Relaxed structures from a DFT study of CH3 adsorbed on Ru/Si-terminated CsCl-type RuSi(110) precovered with 12.3 F per nm²

They can include metastable forms and reference structures, such as a clean host or a free molecule. Learned potentials proposed many of the starting structures, and made any amorphous part.

A slab (CF12H3Ru32Si32), relaxed in rev-vdW-DF2 with the first 32 atoms held:
80
Lattice="10.1525 0 0 -3.3842 9.5719 0 0 0 22.5" pbc="T T F"
Ru 0.846 1.196 6
Si 3.384 1.196 6
Ru 5.922 1.196 6
Si 8.46 1.196 6
Si 0 3.59 6
Ru 2.538 3.59 6
Si 5.076 3.59 6
Ru 7.614 3.59 6
Ru -0.846 5.982 6
Si 1.692 5.982 6
Ru 4.23 5.982 6
Si 6.768 5.982 6
Si -1.692 8.375 6
Ru 0.846 8.375 6
Si 3.384 8.375 6
Ru 5.922 8.375 6
Si 0 0 8.072
Ru 2.538 0 8.072
Si 5.076 0 8.072
Ru 7.614 0 8.072
Ru -0.846 2.393 8.072
Si 1.692 2.393 8.072
Ru 4.23 2.393 8.072
Si 6.768 2.393 8.072
Si -1.692 4.786 8.072
Ru 0.846 4.786 8.072
Si 3.384 4.786 8.072
Ru 5.922 4.786 8.072
Ru -2.538 7.179 8.072
Si 0 7.179 8.072
Ru 2.538 7.179 8.072
Si 5.076 7.179 8.072
Ru 0.844 1.179 10.029
Ru 5.933 1.229 10.01
Ru 2.555 3.601 9.961
Ru 7.697 3.599 10.048
Ru 4.239 6.022 10.02
Ru 0.842 8.425 10.045
Si 0.061 3.527 10.148
Si 6.742 5.932 10.081
Ru -0.844 6.012 10.088
Ru 5.896 8.374 10.116
Si 3.326 1.177 10.172
Si 5.04 3.555 10.166
Si 1.639 5.932 10.179
Si 3.35 8.427 10.156
Si 8.43 1.154 10.299
Si -1.745 8.322 10.328
Ru 4.072 2.43 12.046
Ru 5.958 4.681 12.003
Ru 2.506 0 12.127
Ru 1.063 4.565 12.097
Si -1.402 4.672 12.113
Ru 7.426 6.947 12.058
Ru 2.503 7.041 12.075
Ru 7.332 0.121 12.212
Ru 9.336 2.288 12.167
Si 4.861 7.328 12.178
Si 1.572 9.289 12.466
Si 1.569 2.257 12.662
Si 3.542 4.79 12.664
Si 6.517 2.413 12.957
F -1.795 5.397 13.583
F 5.659 7.07 13.66
F -2.831 9.152 13.776
Si 9.519 0.74 14.004
F 7.731 2.864 14.046
F 1.019 9.543 14.013
Si 1.268 6.747 14.11
H 3.73 9.044 14.126
F 2.105 2.13 14.212
F 5.376 2.304 14.166
F -0.234 7.352 14.189
F 3.796 4.799 14.276
F 0.909 5.146 14.37
C 4.592 9.484 14.708
F -0.14 1.479 15.343
H 4.955 8.606 15.262
H 7.518 0.643 15.386
F 1.976 7.175 15.476

A slab (CF12H3Ru32Si32), relaxed in rev-vdW-DF2 with the first 32 atoms held:
80
Lattice="10.1525 0 0 -3.3842 9.5719 0 0 0 22.5" pbc="T T F"
Ru 0.846 1.196 6
Si 3.384 1.196 6
Ru 5.922 1.196 6
Si 8.46 1.196 6
Si 0 3.59 6
Ru 2.538 3.59 6
Si 5.076 3.59 6
Ru 7.614 3.59 6
Ru -0.846 5.982 6
Si 1.692 5.982 6
Ru 4.23 5.982 6
Si 6.768 5.982 6
Si -1.692 8.375 6
Ru 0.846 8.375 6
Si 3.384 8.375 6
Ru 5.922 8.375 6
Si 0 0 8.072
Ru 2.538 0 8.072
Si 5.076 0 8.072
Ru 7.614 0 8.072
Ru -0.846 2.393 8.072
Si 1.692 2.393 8.072
Ru 4.23 2.393 8.072
Si 6.768 2.393 8.072
Si -1.692 4.786 8.072
Ru 0.846 4.786 8.072
Si 3.384 4.786 8.072
Ru 5.922 4.786 8.072
Ru -2.538 7.179 8.072
Si 0 7.179 8.072
Ru 2.538 7.179 8.072
Si 5.076 7.179 8.072
Ru 4.234 5.996 9.937
Ru 0.864 1.2 9.991
Ru 2.508 3.59 9.98
Ru 5.887 8.387 9.956
Ru 6.003 1.233 10.11
Si 0.015 3.568 10.142
Si 5.006 3.589 10.133
Si 1.758 5.926 10.134
Ru -0.851 6.05 10.145
Ru 0.88 8.347 10.112
Si -1.76 8.41 10.125
Si 8.548 1.127 10.189
Si 6.797 6.04 10.235
Si 3.361 8.364 10.21
Si 3.377 1.183 10.251
Ru 7.545 3.717 10.504
Ru 5.39 5.134 12.034
Ru -0.95 9.474 12.012
Ru -0.667 2.24 12.111
Ru 4.102 2.603 12.056
Ru 7.048 7.492 12.068
Si 6.94 2.016 12.167
Ru 0.897 4.676 12.164
Si 0.418 7.009 12.178
Ru 2.801 7.005 12.168
Ru 4.518 9.343 12.187
Si -1.458 4.518 12.621
Si 1.744 2.269 12.659
Si 3.227 4.715 13.036
Si 4.972 7.168 13.24
F 7.954 5.761 13.441
F 6.122 2.381 13.548
F -0.374 7.567 13.518
Si 9.706 0.424 13.603
F 4.511 0.064 13.674
F 8.43 3.471 13.917
F -2.465 9.096 13.925
Si 2.246 8.465 13.986
F 1.968 2.023 14.277
C 0.588 4.884 14.392
F 3.452 9.459 14.48
F 3.473 4.554 14.629
H -0.348 5.359 14.697
H 0.658 3.887 14.833
H 1.391 5.517 14.773
F 5.148 7.114 14.843
F 9.328 0.803 15.105
F 1.759 7.824 15.363

A slab (CF12H3Ru32Si32), relaxed in rev-vdW-DF2 with the first 32 atoms held:
80
Lattice="10.1525 0 0 -3.3842 9.5719 0 0 0 22.5" pbc="T T F"
Ru 0.846 1.196 6
Si 3.384 1.196 6
Ru 5.922 1.196 6
Si 8.46 1.196 6
Si 0 3.59 6
Ru 2.538 3.59 6
Si 5.076 3.59 6
Ru 7.614 3.59 6
Ru -0.846 5.982 6
Si 1.692 5.982 6
Ru 4.23 5.982 6
Si 6.768 5.982 6
Si -1.692 8.375 6
Ru 0.846 8.375 6
Si 3.384 8.375 6
Ru 5.922 8.375 6
Si 0 0 8.072
Ru 2.538 0 8.072
Si 5.076 0 8.072
Ru 7.614 0 8.072
Ru -0.846 2.393 8.072
Si 1.692 2.393 8.072
Ru 4.23 2.393 8.072
Si 6.768 2.393 8.072
Si -1.692 4.786 8.072
Ru 0.846 4.786 8.072
Si 3.384 4.786 8.072
Ru 5.922 4.786 8.072
Ru -2.538 7.179 8.072
Si 0 7.179 8.072
Ru 2.538 7.179 8.072
Si 5.076 7.179 8.072
Ru 0.839 1.156 9.999
Ru 5.907 1.207 9.99
Ru 2.524 3.577 10.034
Ru 7.614 3.589 10.003
Ru -0.827 5.978 10.011
Ru 0.848 8.368 9.978
Si -0.025 3.596 10.14
Si 5.041 3.613 10.141
Ru 4.266 6.019 10.069
Si -1.643 8.381 10.108
Si 3.412 1.206 10.173
Si 8.45 1.281 10.216
Si 6.833 5.952 10.215
Si 3.311 8.426 10.206
Ru 5.784 8.484 10.249
Si 1.714 5.967 10.271
Ru 2.573 0 12.022
Ru 4.33 2.431 12.044
Ru -2.496 7.226 12.041
Ru -0.648 2.372 12.072
Ru 6.103 4.642 12.067
Ru 2.373 7.35 12.109
Ru 7.441 0.191 12.195
Ru 0.886 4.746 12.152
Si 4.975 7.048 12.199
Si 0.038 0.101 12.255
Si 1.888 2.485 12.525
Si -0.111 7.155 12.621
Si 5.034 0.097 12.684
Si 6.973 2.485 13.042
Si 7.853 5.352 13.504
F -0.768 4.715 13.73
F 5.176 7.035 13.823
F -3.145 9.133 13.82
F 3.846 4.54 13.926
Si 2.325 5.13 13.988
F 1.911 2.112 14.13
F 5.649 2.528 14.096
F 8.134 2.713 14.219
F 4.573 0.077 14.251
F 2.626 6.724 14.328
F -0.119 7.237 14.261
C 7.364 0.09 14.377
H 8.426 0.217 14.607
H 3.643 8.643 14.578
H 6.766 0.774 14.981
F 7.445 5.562 15.03
F 1.745 4.641 15.385

A slab (CF12H3Ru32Si32), relaxed in rev-vdW-DF2 with the first 32 atoms held:
80
Lattice="10.1525 0 0 -3.3842 9.5719 0 0 0 22.5" pbc="T T F"
Ru 0.846 1.196 6
Si 3.384 1.196 6
Ru 5.922 1.196 6
Si 8.46 1.196 6
Si 0 3.59 6
Ru 2.538 3.59 6
Si 5.076 3.59 6
Ru 7.614 3.59 6
Ru -0.846 5.982 6
Si 1.692 5.982 6
Ru 4.23 5.982 6
Si 6.768 5.982 6
Si -1.692 8.375 6
Ru 0.846 8.375 6
Si 3.384 8.375 6
Ru 5.922 8.375 6
Si 0 0 8.072
Ru 2.538 0 8.072
Si 5.076 0 8.072
Ru 7.614 0 8.072
Ru -0.846 2.393 8.072
Si 1.692 2.393 8.072
Ru 4.23 2.393 8.072
Si 6.768 2.393 8.072
Si -1.692 4.786 8.072
Ru 0.846 4.786 8.072
Si 3.384 4.786 8.072
Ru 5.922 4.786 8.072
Ru -2.538 7.179 8.072
Si 0 7.179 8.072
Ru 2.538 7.179 8.072
Si 5.076 7.179 8.072
Ru 2.512 3.589 9.948
Ru 4.221 6 9.941
Ru 0.865 1.202 10.001
Ru 5.908 8.376 9.998
Ru 5.921 1.24 10.085
Ru -0.829 5.869 10.095
Si 1.737 5.944 10.133
Ru 0.834 8.282 10.069
Si 8.513 1.134 10.206
Si 3.423 1.196 10.183
Si 0.055 3.543 10.154
Si 4.999 3.628 10.191
Si 6.763 6.025 10.174
Si 3.368 8.397 10.209
Si -1.748 8.464 10.177
Ru 7.474 3.63 10.441
Ru 2.645 0.018 12.005
Ru 5.519 5.103 12.048
Ru -2.516 7.211 11.999
Ru -0.729 2.302 12.092
Ru 3.798 2.75 12.059
Ru 2.708 7.053 12.146
Ru 0.977 4.65 12.187
Si -1.43 4.748 12.22
Ru 4.349 9.476 12.165
Si 0.256 7.068 12.319
Si 6.868 2.187 12.412
Si 1.563 2.2 12.762
Si 5.18 7.318 12.878
Si 3.315 4.921 13.095
F 5.503 2.163 13.396
Si 9.627 0.385 13.503
F 8.008 5.202 13.633
F -2.571 8.956 13.661
F 7.736 2.704 13.783
F -0.384 7.255 13.843
F 0.944 9.448 13.832
Si 2.209 8.4 14.02
F 1.838 1.866 14.349
C 0.598 4.49 14.398
F 3.373 9.516 14.368
F 5.419 7.254 14.494
H -0.275 3.868 14.622
F 3.568 4.808 14.688
H 0.425 5.508 14.752
H 1.466 4.06 14.9
F 9.367 0.675 15.046
F 1.954 7.731 15.441

A slab (F12Ru32Si32), relaxed in rev-vdW-DF2 with the first 32 atoms held:
76
Lattice="10.1525 0 0 -3.3842 9.5719 0 0 0 22.5" pbc="T T F"
Ru 0.846 1.196 6
Si 3.384 1.196 6
Ru 5.922 1.196 6
Si 8.46 1.196 6
Si 0 3.59 6
Ru 2.538 3.59 6
Si 5.076 3.59 6
Ru 7.614 3.59 6
Ru -0.846 5.982 6
Si 1.692 5.982 6
Ru 4.23 5.982 6
Si 6.768 5.982 6
Si -1.692 8.375 6
Ru 0.846 8.375 6
Si 3.384 8.375 6
Ru 5.922 8.375 6
Si 0 0 8.072
Ru 2.538 0 8.072
Si 5.076 0 8.072
Ru 7.614 0 8.072
Ru -0.846 2.393 8.072
Si 1.692 2.393 8.072
Ru 4.23 2.393 8.072
Si 6.768 2.393 8.072
Si -1.692 4.786 8.072
Ru 0.846 4.786 8.072
Si 3.384 4.786 8.072
Ru 5.922 4.786 8.072
Ru -2.538 7.179 8.072
Si 0 7.179 8.072
Ru 2.538 7.179 8.072
Si 5.076 7.179 8.072
Ru 0.844 1.152 9.996
Ru 5.901 1.204 9.965
Ru 2.521 3.572 10.044
Ru 7.61 3.583 10.008
Ru -0.833 5.971 10.013
Ru 0.847 8.361 9.975
Si -0.024 3.595 10.15
Ru 4.253 6.011 10.066
Si -1.645 8.369 10.128
Si 3.411 1.192 10.179
Si 8.45 1.234 10.185
Si 5.043 3.601 10.164
Si 6.827 5.946 10.245
Si 3.332 8.43 10.189
Ru 5.871 8.394 10.187
Si 1.707 5.961 10.273
Ru -0.652 2.334 12.042
Ru 7.438 0.207 12.08
Ru 4.33 2.375 12.06
Ru 6.059 4.657 12.104
Ru -2.485 7.211 12.087
Ru 2.382 7.343 12.103
Ru -0.795 9.545 12.053
Si 0.028 0.057 12.241
Ru 0.875 4.762 12.167
Si 4.951 7.14 12.187
Si 1.883 2.487 12.507
Si 5.045 0.056 12.727
Si -0.117 7.146 12.703
Si 6.907 2.498 13.04
Si 7.82 5.33 13.538
F -0.825 4.629 13.741
F 5.137 7.272 13.807
F 3.903 4.577 13.855
F 6.799 9.316 13.858
Si 2.366 5.145 13.972
F 1.934 2.09 14.106
F 8.169 2.464 14.141
F 5.7 2.482 14.197
F 2.667 6.734 14.316
F -0.084 7.2 14.339
F 1.549 9.54 14.344
F 7.421 5.521 15.069
F 1.844 4.619 15.377
